With GGA-PBEsol, we obtain for Sr₄CuAg₃Zn₂ [Cm] a B0 of 34 GPa.
Calculations on W3SeO12 [C2] with MACE-MPA-0 (machine-learned potential) yield a B0 of 121 GPa.
Calculations on CaNi₂In₂ [C2/m] with GGA-PBEsol yield a B0 of 73 GPa.
With HSE, we obtain for BaTaO3 [Pm-3m] a B0 of 198 GPa.
With SevenNet-0 (machine-learned potential), we obtain for CaTlInPbBr6 [R3] a B0 of 19 GPa.
With GGA-PBEsol, we obtain for Ir₄As₄TeSe₃ [R3] a B0 of 169 GPa.
Calculations on Mg2Zn3S3Te2 [R3m] with PET-OMAD-S (machine-learned potential) yield a B0 of 54 GPa.
Calculations on Co₆Mg₃AlSi₂ [Immm] with HSE yield a B0 of 179 GPa.
Calculations on Pt2AgTe3 [P-3m1] with MACE-MPA-0 (machine-learned potential) yield a B0 of 51 GPa.
With SevenNet-0 (machine-learned potential), we obtain for Nb₃Ni [Pm-3n] a B0 of 181 GPa.
With GGA-PBEsol, we obtain for Pt₃GeBi₅ [P31m] a B0 of 66 GPa.
Calculations on Ta₅Nb₂Co₆ [R-3m] with MACE-MPA-0 (machine-learned potential) yield a B0 of 236 GPa.
Calculations on Ba₃Sr₃Bi₂SbCl₃ [Cm] with HISS yield a B0 of 13 GPa.
With GGA-PBEsol, we obtain for Hf₂Zr₆ON [Fm-3m] a B0 of 144 GPa.
Calculations on V8Pd [I4/mmm] with MACE-MPA-0 (machine-learned potential) yield a B0 of 187 GPa.
Calculations on TiBi₄ [P4/mcc] with GGA-PBEsol yield a B0 of 36 GPa.
With PET-OMAD-S (machine-learned potential), we obtain for In3Ga2AlN6 [R3] a B0 of 154 GPa.
Calculations on CaZrSiGeO₇ [P1] with GGA-PBEsol yield a B0 of 137 GPa.
With GGA-PBEsol, we obtain for Cu₂C₃S₃ [P-1] a B0 of 61 GPa.
With rVV10, we obtain for Hf₂SSe₃ [P2₁/m] a B0 of 36 GPa.
Calculations on Be₂Zn₄TeSe₅ [Cm] with r²SCAN yield a B0 of 65 GPa.
Calculations on Hf4Zr2CO2 [C2/m] with GGA-PBEsol yield a B0 of 178 GPa.
With MACE-MPA-0 (machine-learned potential), we obtain for V₃W₅ [P4/mmm] a B0 of 308 GPa.
Calculations on MnPd₄ [I4/m] with GGA-PBEsol (remark: not the ground state) yield a B0 of 181 GPa.